At the level of a mean-field microkinetic model on rev-vdW-DF2 (worse than guessing on published processes), Mo growth on Mo(110) by thermal ALD, half-cycle A: Mo(CO)6, half-cycle B: NH3 (doses: 10 Pa for 2 s then 100 Pa for 10 s, with 5 s purges) (remark: this model missed its lab check; the model has no sink for the precursor's carbon, so any that stays limits growth; saturation is unsure, as dense layers rebuild the surface; unlimited, CVD-like growth from an endless supply of gas, with solid C favoured; the precursor alone deposits more if its residues can form a compound; not yet steady) shows a net Mo growth per cycle (300 °C) of 2400 atoms/nm².

According to ωB97M-V/SMD//B3LYP-D4, the aqueous cleavage of the Ti-O bond of Ti(OH)3-OTi(OH)3 (a cluster model of TiO2) by water (no further explicit waters, etchant at 1 mol/L, hydrolysis) (remark: this method missed its lab check; includes the metal's uptake of water; the metal may hold too few waters; forms with a further bridge, which can be much lower, were left out) has an electronic energy of the reactant complex relative to the separated reactants of -25.7 kJ/mol, an electronic energy of the transition state relative to the separated reactants (Ti-O breaks) of 10.0 kJ/mol and an electronic energy of the product complex relative to the separated reactants of -1.0 kJ/mol.

According to HSE, an Y–vacancy defect pair (Y_Al–V_O) in alpha-alumina (charge -1, spin 1/2, about C1 symmetry, nucleus: Al with 5 O at 1.88 to 2.07 Å, 2.87 Å from the atom with the most spin) (remark: the isotropic part lacks core polarization) has an isotropic ²⁷Al hyperfine coupling a of 418 MHz and an axial ²⁷Al hyperfine coupling b (A∥ = a + 2b) of 15.0 MHz.

According to rev-vdW-DF2, the band of the O-H stretch of hydrogen-bonded OH bonded to Ga and Hf (one mode per cell) at the reacting site after the step O-H* + GaEt3 → O-GaEt2* + C2H6 on hydroxylated monoclinic HfO2(-111), with 2.3 terminal OH and 2.3 bridging OH per nm² (1.3 nm² cell) (remark: such values missed their lab check in r2SCAN+rVV10; the product may have lower forms) has a harmonic wavenumber of 3596 cm-1.

According to GGA-PBEsol, the band of the Si-O stretch of O bonded to Hf and Si (mixed with the symmetric Hf-O stretch of O bonded to Hf and Si; the higher in wavenumber of 2 such; one mode per cell) at the reacting site after the step O-H* + O-HfI3* → (O)2HfI2* + HI (earlier: HfI4 binds at O-H and loses I as HI) on amorphous SiO2 with a surface OH density of 4.1 nm⁻² (1.5 nm² cell) (remark: one small patch, and a learned potential made the glass; the product may have lower forms) has a mean length of the stretching bonds of 1.630 Å.

According to HSE, substitutional Se on the O site (Se_O) in hafnon (hafnium silicate) (remark: an unsure finite-size correction; the host's gap may be too narrow) has a transition level above valence band (+6/+4) of 1.35 eV and a transition level below conduction band (+6/+4) of 5.90 eV.

According to HSE06 ΔSCF on r²SCAN+rVV10 geometries, a Cl atom (bonded to Ga of the surface) of reacted SiH2Cl2 (split into ClH2Si (on As) and Cl (on Ga)) on clean In0.5Ga0.5As(110) surface (coverage 0.69 per nm²) (remark: its lab check passed, but had no case like this; the alloy is an ordered stand-in; other products may be lower) has a core-level Cl 2p3/2 binding energy (from the vacuum level of the adsorbate-free surface, calibrated to one measured line) of 202.74 eV.

At the RPBE//r²SCAN+rVV10 level, the reaction PbI* + F* → Pb vacancy + PbFI(g) at a top Pb atom (originally bonded to 7 F) on (111)-oriented β-PbF2 surface (1.35 nm² cell) (remark: not checked against measurements; may include a rearrangement of the surface; the vacancy's form may be peculiar to r2SCAN+rVV10) shows a desorption energy of the etch product of 1.80 eV.

At the RPBE ΔSCF on r²SCAN+rVV10 geometries level, a surface Ta atom (bonded to 10 Ta, and to F and W of the adsorbate; level with the adsorbate-free surface's top heavy atom) beside reacted WF6 (split into F4W (on Ta) and 2 × F (on Ta)) on bare Ta(110) (coverage 0.81 per nm²) (remark: its lab check passed, but had no case like this; other products may be lower) shows a core-level Ta 4f7/2 binding energy (from the Fermi level, calibrated to one measured line) of 22.08 eV and a core-level Ta 4f7/2 binding-energy shift (relative to the substrate's own line) of 0.51 eV.

At the RPBE//rev-vdW-DF2 level, Ru(Me-amd)2(CO)2 adsorbed on Ru(0001) precovered with 12.6 Si per nm² (1.59 nm² cell, Me-amd: N,N'-dimethylacetamidinate) (remark: the same calculation in rev-vdW-DF2 missed its lab check on clean surfaces; the surface itself rearranges; an adsorbed state may be short-lived; the layer has a lower arrangement that the search missed; the search may have missed a lower arrangement of the layer; the clean surface was searched harder than the layer; it binds differently on the clean surface) shows a change in adsorption energy from the clean surface (positive if weaker) of 1.23 eV.

At the RPBE on r²SCAN+rVV10 geometries level, one V atom on free-standing monolayer 1T-TiS2 with one S vacancy in the upper face (remark: the same calculation in r2SCAN+rVV10 missed its lab check; a lower state that displaces an atom of the sheet isn't counted) shows a binding energy (at its deepest site, against the free atom, positive if bound) of 3.89 eV and an energy relative to an adatom on the pristine sheet (at its deepest site) of 0.53 eV.

At the PBEsol ΔSCF on HSE06 geometries level, an O atom (bonded to 2 Si at 1.64 to 1.68 Å with an angle of 140°; 5.8 Å from the defect's centre; 0.1 Å into the Si from the Si/SiO2 interface at the channel's upper face) at interstitial H (charge -1; 1.4 Å into the amorphous SiO2 from the Si/SiO2 interface at the channel's upper face) in a stack of HfO2/SiO2 on Si(001) (remark: atoms' shifts narrowly missed their lab check; one small model of the interface; includes this model's interface dipole) shows a core-level O 1s binding-energy shift (relative to the mean line inside the amorphous SiO2 on the channel's upper face without the defect) of -1.29 eV, an initial-state part of the O 1s shift (relative to the mean line inside the amorphous SiO2 on the channel's upper face without the defect) of -0.22 eV and a final-state (screening) part of the O 1s shift (relative to the mean line inside the amorphous SiO2 on the channel's upper face without the defect) of -1.07 eV.

According to PBE0-D3(BJ) on r²SCAN+rVV10 geometries, the reaction Hf-N + H2 → Hf-H + H-N of one molecule with one Hf-N bond in a-Hf2Si2O5N2 (at one 2.01 Å bond picked for a low transition state, with the attacked Hf bonded to 3 O and 2 N, and the leaving N to 4 Hf at angles of 96°, 103° and 151° to the bond) (remark: barely checked against measurements; a learned potential made the glass; probably about 0.2 eV too low, to judge by coupled cluster on molecules; the search is unsure in glasses with a metal; the attacked bond doesn't fully break) has a transition-state energy (relative to the free gas and the empty glass) of 0.44 eV and an activation barrier (from the molecule's lowest state beside the bond) of 0.42 eV.

At the PBEsol on r²SCAN geometries level, In diffusing by the vacancy mechanism in trinickel silicide (Pm-3m, #221) (starting from In on Ni's site and a vacancy of Ni, whose lowest pair has In moved to Si's site, rich limits set by the pure elements or spontaneous vacancies, ignoring other compounds) (remark: the same calculation in r2SCAN missed its lab check; an upper bound; diffusion in real samples may be far faster) shows an activation energy of diffusion with equilibrium vacancies (Ni-rich) of 2.45 eV and an activation energy of diffusion with equilibrium vacancies (Si-rich) of 1.74 eV.

At the LC-ωPBE level, an In dangling bond with two As and one O back bonds near the interface between Al2O3 and In-terminated InAs(001) (0.7 Å into the InAs from interface 2, the lower cation-terminated (001) face of InAs against Al2O3, total charge 0, reaction: In• + H2O → In-OH + H) (remark: one path at one site in one model; the released atom ends up bonded, not free; an end point may not be fully relaxed; not checked against measurements) shows an energy of the transition state relative to the neutral dangling bond alone and H2O in the gas of 1.68 eV.

According to r²SCAN on HSE06 geometries, substitutional Mo on the In site (Mo_In) in bixbyite indium oxide (Ia-3, #206) (charge +2, spin 1/2, on the In site with 6 O at a mean 2.19 Å, about C2 symmetry, nucleus: Mo with 6 O at 1.87 to 2.19 Å, part of the defect and with the most spin) (remark: transition-metal guests' couplings missed their lab check; the orbital term is left out, and may be large) has an isotropic ⁹⁵Mo hyperfine coupling a of 80.6 MHz and an axial ⁹⁵Mo hyperfine coupling b (A∥ = a + 2b) of 31.4 MHz.

At the HSE level, vanadium (V, which isn't a vacancy) on Si's site next to interstitial C in 4H-SiC (P63mc) (in its lowest form at each charge) (remark: the spin is unsure; not checked against measurements) shows a relaxation volume (charge +1, Fermi level at the valence band top) of 12.4 Å³, a relaxation volume (charge +1, Fermi level at the conduction band bottom) of 12.7 Å³, a slope of the formation energy with tensile biaxial strain in the (001) plane (charge +1, Fermi level at the valence band top) of -304 meV/% and a slope of the formation energy with tensile strain under uniaxial stress along [100] (charge +1, Fermi level at the valence band top) of -120 meV/%.

At the r²SCAN ΔSCF on r²SCAN+rVV10 geometries level, an N atom (in H3N2; bonded to H and N, and to Ga of the surface) of the adsorbed product of the step N2H4 → NHNH2* + H* (N2H4 dissociates at a bond to H) on clean GaN(10-10) surface (coverage 1.01 per nm²) (remark: not checked against measurements; the product may have lower forms) shows a core-level N 1s binding-energy shift (relative to N bonded to 2 H and N in gaseous N2H4) of -2.25 eV, an initial-state part of the N 1s shift (relative to N bonded to 2 H and N in gaseous N2H4) of 0.41 eV and a final-state (screening) part of the N 1s shift (relative to N bonded to 2 H and N in gaseous N2H4) of -2.66 eV.

At the rev-vdW-DF2 level, the band of the Si-N stretch of NH2 bonded to Si (mixed with the wag of NH2 bonded to Si; the lower in wavenumber of 2 such; one mode per cell) at the reacting site before the step N-H* + SiMe3(NMe2) → N-SiMe3* + HNMe2 on a-Si3N4 surface (4.3 NH2 nm⁻², 4.3 NH nm⁻²) (1.2 nm² cell) (remark: not checked against measurements; one small patch, and a learned potential made the glass) shows an infrared intensity (per cell, field normal to the surface) of 15 km/mol.

According to r²SCAN-D4//ωB97X-D3(BJ), the gas-phase oxidative addition RuH2(PF3)3 + CH3OH → RuH3(CH3O)(PF3)3 (remark: the same calculation in ωB97M-V missed its lab check on transition metals' reaction enthalpies; a species has a lower, rearranged form; a species is a high-lying quintet, not what would really form) has a reaction enthalpy at 298 K of 484.8 kJ/mol.

At the GGA-PBEsol level, randomly placed Mo atoms on Sc sites in scandium trialuminide (Pm-3m, #221) (12.0 per 100 lattice sites, or 48% of the Sc sites) shows a density of 3.92 g/cm³ and a volume change from the perfect crystal with as many sites (uncertain by 0.5 points or more) of -6.0 %.

According to DFT-LDA, a bilayer of WSiGeN4 (N-Ge-N-W-N-Si-N from the bottom) on WSi2N4 in AbBcBbA CbBaBbC stacking (sites lettered from the bottom, anions in capitals, strained to a common lattice) (remark: not checked against measurements) has an energy relative to AbBcBbA BaAcAaB stacking of 39.69 meV per unit cell, an interlayer spacing between the facing atomic planes of 3.099 Å, an electrostatic potential step (vacuum above minus below) of 516.2 mV, an interlayer shear mode of rigid layers of 6.4 cm-1 and an interlayer breathing mode of rigid layers of 19.6 cm-1.

According to ωB97X-D3(BJ), the transition state for the gas-phase ligand-exchange reaction VOCl3 + SiH2I2 → VOCl2I + SiH2ClI (singlet path) has a Si-Cl distance (forming bond) of 2.27 Å and a Si-Cl Mayer bond order (forming bond) of 0.71.

At the r²SCAN+rVV10 level, an orthorhombic (Pca2_1) Hf0.5Zr0.5O2(001) ferroelectric capacitor with Ti-terminated TiN(111) electrodes at zero bias (8 cation planes thick, ordered alloy, rock-salt TiN strained to fit the film, abrupt single-domain model, polarization counted from cubic fluorite, with Y in place of all the outermost cations and 1/2 O removed for each outermost cation at its top interface, polarized away from the top interface) (remark: the same calculation in HSE06 missed its lab check; the film became distorted at an interface) shows an electron barrier (interface that the polarization points away from) of 1.84 eV, an electron barrier (interface that the polarization points toward) of 0.38 eV, a hole barrier (interface that the polarization points away from) of 2.74 eV and a hole barrier (interface that the polarization points toward) of 4.20 eV.